SiH2Cl2 on the Ni-precovered (7.8 atoms nm⁻²), Ni/Si-terminated NiSi(111) surface, slab area 1.16 × 10⁻¹⁴ cm² per cell / optB88-vdW//rev-vdW-DF2 (remark: the same calculation in rev-vdW-DF2 missed its lab check on clean surfaces; a pose with a barely broken bond is lower; an adsorbed state may be short-lived; it may split as it lands; it binds differently on the clean surface) / change in adsorption energy from the clean surface (positive if weaker): -1.22 eV
clean amorphous InGaZnO4 surface, C atom (in C2H6N; bonded to 3 H and N; C-N 1.45 Å; one of 2 alike) of the adsorbed product of the step Hf(NMe2)3* → Hf(NMe2)2* + NMe2* (earlier: Hf(NMe2)4 dissociates at its bond to NMe2), surface coverage 0.86 nm⁻² / HSE06 ΔSCF on r2SCAN+rVV10 geometries (remark: its lab check passed, but had no case like this; one small patch, and a learned potential made the glass; the product may have lower forms) / core-level C 1s binding energy (from the vacuum level of the adsorbate-free surface, calibrated to one measured line): 291.01 eV
single W atom adsorbed on the Pt(111) surface at a biaxial tensile strain of 1.5% / RPBE (remark: not checked against measurements) / hopping diffusion barrier in the easiest direction: 0.479 eV / barrier for exchange with a surface atom: 0.507 eV
gaseous NbF4(OiPr), name: tetrafluoro(isopropoxo)niobium / G0W0@ωB97X-D3(BJ)//ωB97X-D3(BJ) (remark: not checked against measurements) / binding energy of occupied level 1 (counted from the highest, with levels of like energy grouped): 12.3 eV / binding energy of occupied level 2 (counted from the highest, with levels of like energy grouped): 13.9 eV / binding energy of occupied level 3 (counted from the highest, with levels of like energy grouped): 13.9 eV / binding energy of occupied level 4 (counted from the highest, with levels of like energy grouped): 14.1 eV / binding energy of occupied level 5 (counted from the highest, with levels of like energy grouped): 14.5 eV / binding energy of occupied level 6 (counted from the highest, with levels of like energy grouped): 14.5 eV
α-Sb2Te3, Ag dopant on a Sb site / DD-RSH-CAM + a hydrogenic model with r2SCAN's band mass (remark: an unsure finite-size correction; spin-orbit coupling matters here, and is left out; less sure for a partly filled d or f shell; this method missed its lab check) / transition level above valence band (0/-1): 0.00 eV / transition level below conduction band (0/-1): 0.28 eV / transition level above valence band (-1/-2): 0.00 eV / transition level below conduction band (-1/-2): 0.28 eV
an O vacancy near the interface of amorphous Al2O3 on monolayer MoS2, 3.7 Å into the amorphous Al2O3 from interface 1, at a site bonded to 3 Al / HSE06+D3(BJ) (remark: one site in one model; includes a wider rearrangement of the stack; the defect moves or rebonds away from this site; not converged with the cell's size; a lower structure may be missing; this method missed its lab check) / effective correlation energy U (charge +1): -1.32 eV
Ni atom dissolved interstitially in amorphous HfSiO4, total charge +1, sample mean over the set of cells / r²SCAN (remark: a learned potential made the glass) / Bader charge of Ni (at the start of migration): 0.76 e / net spin moment (at the start of migration): 1 μB / distance from Ni to its nearest atom (at the start of migration): 1.94 Å / strain energy of the glass (at the start of migration): 0.78 eV
Ti_W in free-standing monolayer 2H-WSe2 under 2% biaxial tensile strain / rev-vdW-DF2 (remark: a lower bound, as the guest's own compounds aren't counted; not checked against measurements) / formation energy when neutral (W-rich, with Ti from hcp Ti): -0.86 eV / formation energy when neutral (Se-rich, with Ti from hcp Ti): -2.31 eV
outward diffusion of N at the Si/Ti-terminated TiSi(210) surface, axes b < c < a, 1.0 N atoms/nm², from its most stable site up to 2.15 Å deep to that on the surface / r2SCAN+rVV10 on rescaled rev-vdW-DF2 geometries (remark: not checked against measurements; a lower route may have been missed) / overall barrier (without zero-point energy): 0.78 eV
reaction Ni(CH2CHCH2)(Cp)* → Ni(CH2CHCH)(Cp)* + H* on Al/Ni-terminated NiAl(110) precovered with 12.8 Al per nm², slab area 0.94 × 10⁻¹⁴ cm² per cell / RPBE//rev-vdW-DF2 (remark: the surface itself rearranges; the clean surface was searched harder than the layer; it binds differently on the clean surface) / energy of the transition state less that on the clean surface, both relative to the gas: -1.16 eV
defective BaZrO3 in the perovskite structure with 1 Ba vacancy and 2 Zr-site Ta per 8 f.u., most favorable arrangement found, cell and ions relaxed, space group R-3m, referred to pseudo-cubic axes a ≤ b ≤ c / LDA (remark: the same calculation in r2SCAN+rVV10 missed its lab check) / soft-mode frequency along a: 99 cm-1 / soft-mode frequency along b: 99 cm-1 / soft-mode frequency along c: 99 cm-1 / soft-mode share of the ionic permittivity along a: 0.16 / soft-mode share of the ionic permittivity along b: 0.16 / soft-mode share of the ionic permittivity along c: 0.16
Si–O bond-breaking reaction in H3PO4-assisted aqueous hydrolysis of a low-k organosilicate, modeled by the Si(CH3)3-OH cluster, 3 additional explicit waters, etchant concentration 1 mol/L, direct mechanism with no adduct formation, alternative to the lowest-energy path located / PBE0-D3(BJ)/SMD//B3LYP-D4 (remark: this method missed its lab check) / Gibbs energy barrier at 25 °C (largest rise from the reactants or any minimum reached first): 85.9 kJ/mol